Calculated properties

1. gas-phase insertion SiH(N(CH3)2)3 + SiF2 → CH3N(CH3)Si(N(CH3)2)(SiHF2)N(CH3)CH3: ωB97M-V//ωB97X-D3(BJ) Eckart tunnelling factor κ at 100 °C for the highest TS 1.1, Eckart tunnelling factor κ at 200 °C for the highest TS 1.1, Eckart tunnelling factor κ at 300 °C for the highest TS 1, Eckart tunnelling factor κ at 400 °C for the highest TS 1
2. gaseous GaCl2(NiPr2)⁻, doublet, anion of: dichloro(diisopropylamido)gallium: ωB97X-D3(BJ) Ga Hirshfeld charge 0.18 e, q_Hirshfeld per Cl atom -0.39 e, net Hirshfeld charge on the diisopropylamido (NiPr₂) ligand -0.43 e, integrated spin density on the Ga atom (Hirshfeld partitioning) 0.65, spin population (Hirshfeld) of each chlorine atom 0.10, Hirshfeld spin density on the diisopropylamido (NiPr2) ligand 0.16
3. near-interface Si vacancy in SiO2/Si0.5Ge0.5(001) with the Si0.5Ge0.5 strained to match Si, at a depth of 7.9 Å in the Si0.5Ge0.5 from interface 1, with 2 Ge + 2 Si as nearest neighbors: HSE06 (remark: one site in one model; shallow levels aren't counted) stable charge state q at E_F = E_V (Si0.5Ge0.5) 0.00 e, q (E_F at Si0.5Ge0.5 CBM) -2 e
4. reaction Hf(cyclo[CCHCHCHCH])Cp(NH)* → Hf(cyclo[CCHCHCHCH])(Cp)* + NH* on Hf/N-terminated HfN(100): r²SCAN+rVV10//rev-vdW-DF2 (remark: the same calculation in rev-vdW-DF2 missed its lab check) activation energy from the adsorbed reactant 2.27 eV
5. clean AlAs(001) c(4×4)β, reaction SiH4(g) → SiH3* + H* (dissociative adsorption) at the two atoms of one dimer (bare As and bare As), dimer in the middle of its block, 1.28 nm² surface cell: rev-vdW-DF2//r²SCAN+rVV10 (remark: r2SCAN+rVV10 missed its lab check on barriers; other bonds change too) barrier ΔE‡ to the back reaction 0.64 eV
6. ruthenium oxide (RuO2) (P42/mnm, #136), diffusion of interstitial sulfur, fastest diffusion direction, nearly isotropic, p(S2) = 1 bar, assuming a dilute solution and no compound formation: PBEsol + harmonic transition-state theory on rescaled r²SCAN geometries and vibrations (remark: not checked against measurements; run without spin, though r2SCAN would give the crystal moments; a lower path may have been missed) log10 permeability in atoms/(m·s) at 100 °C -38.5, log10 permeability in atoms/(m·s) at 400 °C -13.7, log10 permeability in atoms/(m·s) at 800 °C -2.2
7. indium phosphide (InP) (F-43m, #216), recoiling In atom, one 14.3 eV recoil event along [0.34 0.92 -1] in a 144-atom cell at 0 K, 4-fold coordinated by P, launched 49° from the vector to a bonded neighbour, initial line of flight passing 1.0 Å from the In atom 4.0 Å ahead: r²SCAN molecular dynamics ΔE_pot at 76.85 fs (relative to the pristine crystal) 7.68 eV, ΔE_pot at 113.93 fs (relative to the pristine crystal) 8.81 eV, ΔE_pot at 169.98 fs (relative to the pristine crystal) 10.71 eV, ΔE_pot at 248.25 fs (relative to the pristine crystal) 10.49 eV, ΔE_pot at 374.22 fs (relative to the pristine crystal) 8.65 eV, ΔE_pot at 560.76 fs (relative to the pristine crystal) 9.21 eV
8. reaction MoCp2Cl2(g) + 5/4 H2O(g) → Mo(s) + 7/4 CpH(g) + 5/4 CO(g) + 2 HCl(g): RPBE//rev-vdW-DF2 (remark: this method missed its lab check, putting depositions too far uphill) reaction energy (electronic) 2.21 eV, free energy of reaction, ΔG_r, at 200 °C and a partial pressure of 1 bar for each gas -0.26 eV, free energy of reaction, ΔG_r, at 300 °C and a partial pressure of 1 bar for each gas -0.70 eV, free energy of reaction, ΔG_r, at 400 °C and a partial pressure of 1 bar for each gas -1.14 eV